DFT results

beta-N₄Si₃, vacancy–carbon complex (V_N–C_N)
functional: PBE0
binding energy (positive if they attract) (C_N(+1) + v_N(+1) → C_N–v_N(+2)): 0.27 eV
binding energy (positive if they attract) (C_N(-1) + v_N(+1) → C_N–v_N(0)): 1.23 eV
binding energy (positive if they attract) (C_N(-1) + v_N(0) → C_N–v_N(-1)): 0.56 eV
binding energy (positive if they attract) (C_N(-1) + v_N(-1) → C_N–v_N(-2)): -0.20 eV
binding energy (positive if they attract) (C_N(-1) + v_N(-2) → C_N–v_N(-3)): -0.77 eV

(111)-oriented NaCl-type DyP surface, terminated by half a layer of Dy over P
functional: r2SCAN meta-GGA
tensile surface stress averaged over directions: -0.9 N/m

(001)-oriented γ-As₂Rh₂Sr surface, terminated by As over 2 Rh
functional: r2SCAN meta-GGA
work function: 4.50 eV

BCo₃ in Pnma, dilute solid solution of silicon
functional: r2SCAN meta-GGA
remark: it replaces Co
heat of solution at saturation: 0.87 eV
change of volume: -0.4 Å³ per solute atom

Bi₃LaMg₃ in R3̄, lanthanum vacancy (V_La)
functional: HSE06 hybrid DFT
transition level above valence band (0/-1): 0.01 eV
transition level below conduction band (0/-1): 1.03 eV
transition level above valence band (-1/-2): 0.05 eV
transition level below conduction band (-1/-2): 1.00 eV
transition level above valence band (-2/-3): 0.11 eV
transition level below conduction band (-2/-3): 0.93 eV

(101̄1)-oriented Ca₃Cu₂P₄Zn₂ surface in P3̄m1, terminated by Ca (out of CaP) over Cu, P (out of CaP) and P
functional: r2SCAN meta-GGA
theoretical gap at face: 0.00 eV

Ba3W2O9 in R-3c, C on O's site, site 36f at -0.0 0.16 0.09
functional: DD-RSH-CAM
remark: further charges may be stable
transition level above valence band (+4/+3): 3.54 eV
transition level below conduction band (+4/+3): 2.92 eV
transition level above valence band (+3/+2): 3.59 eV
transition level below conduction band (+3/+2): 2.87 eV
transition level above valence band (+2/+1): 3.70 eV
transition level below conduction band (+2/+1): 2.76 eV

(101)-oriented In₂LaPd₄ surface in I4/mmm, terminated by 2 Pd over In
functional: r2SCAN meta-GGA
work function: 4.40 eV

(010)-oriented HN₂P surface in P2₁2₁2₁, terminated by N over H
functional: r2SCAN meta-GGA
outer atoms move out from slab middle (N): -0.09 Å

alpha-SnO in P4/nmm, Ga on Sn's site next to N on O's site
functional: HSE06 hybrid DFT
transition level above valence band (0/-2): 0.59 eV
transition level below conduction band (0/-2): 0.02 eV

sphalerite-type CdTe, iodine-on-tellurium substitution (I_Te), growth conditions most conducive to defect formation
functional: r²SCAN+rVV10 with HSE06 band edges
formation energy with Fermi level at valence band top (charge +1): -0.72 eV
formation energy with Fermi level at valence band top (charge 0): 0.84 eV

SrCa(O2)2 in C2, (10-2) surface, ending in O over O and SrCa, from the bulk band edges
functional: r2SCAN meta-GGA
electron affinity: 1.60 eV